{"compound": "TiRuPb", "space_group": "P-62m", "system": "at 2 GPa", "method": "SCAN", "density of states within about 0.2 eV of the Fermi level [states/eV per atom]": 0.596}
{"compound": "CuSbS2", "space_group": "R-3m", "method": "MS2", "density of states within about 0.2 eV of the Fermi level [states/eV per atom]": 0.142}
{"compound": "Mo4Ta", "space_group": "R-3m", "method": "DFT (PBEsol)", "density of states within about 0.2 eV of the Fermi level [states/eV per atom]": 0.824}
{"compound": "GaPd3Ag3Sb", "space_group": "R3m", "method": "DFT (PBEsol)", "density of states within about 0.2 eV of the Fermi level [states/eV per atom]": 0.339}
{"compound": "GaZn", "space_group": "P-6m2", "system": "on the lattice of CdZn", "method": "DFT (PBEsol)", "density of states within about 0.2 eV of the Fermi level [states/eV per atom]": 0.363}
{"compound": "Al2NP", "space_group": "R-3m", "system": "+1.5% strain applied along the [1-100] axis", "method": "DFT (PBEsol)", "density of states within about 0.2 eV of the Fermi level [states/eV per atom]": 0.206, "mean Fermi velocity [10⁵ m/s]": 8.154, "energy relative to the unstrained cell [meV/atom]": 0.105, "uniaxial stress, positive in tension [GPa]": 0.437}
{"compound": "Ru2Cl3Br3", "space_group": "Amm2", "system": "+1.6% biaxial strain in the (001) plane", "method": "DFT (PBE)", "density of states within about 0.2 eV of the Fermi level [states/eV per atom]": 0.820}
{"compound": "Co5Ru", "space_group": "C2/m", "method": "DFT (r2SCAN)", "density of states within about 0.2 eV of the Fermi level [states/eV per atom]": 0.775, "spin polarisation near the Fermi level [%]": -46.67, "largest spin moment on one atom [μB]": 1.928}
{"compound": "HfNiSi2", "space_group": "Pmma", "system": "at 12 GPa", "method": "DFT (r2SCAN)", "density of states within about 0.2 eV of the Fermi level [states/eV per atom]": 0.393}
{"compound": "ordered In0.8Ga0.2Sb", "space_group": "R3m", "system": "-0.5% strain applied along the [11-20] axis", "method": "DFT (PBE)", "remark": "doubtful: the k-mesh, or the interpolation on it, may be too coarse", "density of states within about 0.2 eV of the Fermi level [states/eV per atom]": 0.030}
{"compound": "Hf2ZrTiSi4", "space_group": "Pm", "system": "-0.8% biaxial strain in the (010) plane", "method": "TPSS", "density of states within about 0.2 eV of the Fermi level [states/eV per atom]": 0.247}
{"compound": "Al5Cu2Ag2Rh", "space_group": "Cm", "system": "[001]–[010] shear strain: +4.5%", "method": "DFT (PBE)", "density of states within about 0.2 eV of the Fermi level [states/eV per atom]": 0.263, "energy relative to the unstrained cell [meV/atom]": 4.686, "shear stress [GPa]": 2.112}
{"compound": "Ga3Al2P3Bi2", "space_group": "R3m", "method": "DFT (PBEsol)", "density of states within about 0.2 eV of the Fermi level [states/eV per atom]": 0.139}
{"compound": "NiIrSi2", "space_group": "Pmn21", "system": "-3% equibiaxial strain in (001)", "method": "DFT (PBE)", "density of states within about 0.2 eV of the Fermi level [states/eV per atom]": 0.182, "energy relative to the unstrained cell [meV/atom]": 27.51, "mean in-plane stress, positive in tension [GPa]": -11.10}
{"compound": "Pb3GeSn2", "space_group": "Imm2", "system": "under biaxial strain of +4.5% in the (010) plane, other dimensions fixed", "method": "DFT (r2SCAN)", "density of states within about 0.2 eV of the Fermi level [states/eV per atom]": 0.214, "mean in-plane stress, positive in tension [GPa]": 3.207}
{"compound": "SnPbAu2O4", "space_group": "P-3m1", "system": "at 2.5 GPa", "method": "PW91", "density of states within about 0.2 eV of the Fermi level [states/eV per atom]": 0.356}